Calculated properties

optB88-vdW on rev-vdW-DF2 geometries predicts that an ordered monolayer of the alcohol C10H5F17O (R-OH → RO* + ½ H2, R = 1H,1H,2H,2H-perfluorodecyl) on clean Ir(111) single-crystal surface (remark: not checked against measurements; a thicker slab probably binds a little more strongly; a small difference, which magnifies errors) has an energy change per molecule added on taking the packing density from 2.24 to 2.62 per nm² (negative if energy is released) of -0.9 eV and an energy change per molecule added on taking the packing density from 2.62 to 3.14 per nm² (negative if energy is released) of -1.7 eV.

PBEsol on HSE06 geometries predicts that Ti on Si's site next to interstitial N in 4H-SiC (space group P63mc) (4H polytype, charge 0, spin 1/2, on the quasi-cubic site of Si, about Cs symmetry, nucleus: Si with 1 N at 1.67 Å and 3 C at 1.85 to 1.86 Å, 1.67 Å from the atom with the most spin) (remark: the isotropic part lacks core polarization) has an isotropic HFCC of ²⁹Si of 13.2 MHz and a ²⁹Si anisotropic HFCC A_aniso (A∥ = A_iso + 2A_aniso) of 0.45 MHz.

hybrid DFT (HSE06) gives a Cd-for-Al substitution in AlN (aluminum nitride) (charge +1, spin 1, about C1 symmetry, nucleus: Al with 4 N at 1.88 to 1.90 Å, 1.9 Å from the atom with the most spin, mean of 2 alike) a quadrupole coupling constant C_Q(²⁷Al) of 4.60 MHz, a η_EFG of 0.03, a spin density integrated over the atom's Voronoi cell of -0.003 electrons, an integrated s spin density inside the atomic PAW sphere of -0.002 electrons, a spin-up minus spin-down p occupation in the atom's PAW sphere of -0.004 electrons and an integrated d spin density inside the atomic PAW sphere of 0.003 electrons.

PBEsol + harmonic transition-state theory on rescaled r2SCAN geometries and vibrations predicts that Ar migration by the interstitial mechanism in PtAl2 (space group Fm-3m) (at rest Ar takes a site of Pt and pushes that atom out, under 1 bar of Ar, as if the solution stayed dilute and no compound formed) (remark: not checked against measurements; the lowest interstitial has a host atom off its site, which may take a high barrier to reach; in the undisturbed crystal it would dissolve less, bind to vacancies much more strongly and perhaps move faster; the saddle has a very soft mode, so its vibrations are rough; one saddle of the network is mostly a move of host atoms, with an assumed prefactor; reaching this path from the most stable site may cost more) has a log10 P (permeability in atoms/m/s, T = 100 °C) of -67.0, a log10 P (permeability in atoms/m/s, T = 400 °C) of -29.9 and a log10 P (permeability in atoms/m/s, T = 800 °C) of -12.6.

LAK with a full core hole on r2SCAN geometries predicts that an O atom (neighbours In at 2.03 Å (which has 4 O), In at 2.04 Å (4 O), In at 2.12 Å (6 O); 1.82 Å from the defect) at an O vacancy (charge +2; the missing O was bonded to 3 In and 1 Ga; nearest metals In at 2.3 Å, Ga at 2.4 Å, In at 2.5 Å, In at 3.2 Å and Ga at 3.5 Å) in amorphous InGaO_x (In/Ga = 2/1) (remark: such values missed their lab check; a learned potential made the glass) has an O K-edge absorption onset shift relative to the same atom without the defect of 0.27 eV and an O K-edge NEXAFS centroid shift referenced to the same atom without the defect of -0.14 eV.

DFT (r2SCAN) predicts that substitutional Hf on the Ta site in amorphous Cu50Ta50 (average over sites) (remark: a learned potential made the glass) has a q_Bader(Hf) of 1.24 e, a Bader atomic volume of Hf of 14.5 Å^3, a local magnetic moment of Hf of 0 μ_B and a distance between Hf and the closest atom of 2.58 Å.

harmonic transition-state theory on RPBE//rev-vdW-DF2 predicts that the reaction CF3C(O)CHC(CF)O* → CF2C(O)CHC(CF)O* + F* on Al/Cu-terminated θ-CuAl2(101) has a log10(k_1/s⁻¹), forward step, T = 200 °C of 4.2, a log10(k_1/s⁻¹), forward step, T = 300 °C of 5.7, a log10(k_1/s⁻¹), forward step, T = 400 °C of 6.8 and a log10 of the site-normalized backward rate constant in s⁻¹ at unit coverages, 300 °C of 1.9.

hybrid DFT (HSE06) predicts that a B-for-Ga substitution neighboring an In-for-Ga substitution in GaN (gallium nitride) (charge +1, spin 1/2, about C1 symmetry, nucleus: N with 4 Ga at 1.95 Å, 2.97 Å from the atom with the most spin) has a principal component of A(¹⁴N) with the smallest absolute value of 1.86 MHz, a ¹⁴N HFC principal value A_ii (second largest in magnitude) of 1.90 MHz, a largest-magnitude principal value of the ¹⁴N hyperfine tensor of 9.56 MHz and a core spin-polarisation contribution to the ¹⁴N Fermi contact term of -2.46 MHz.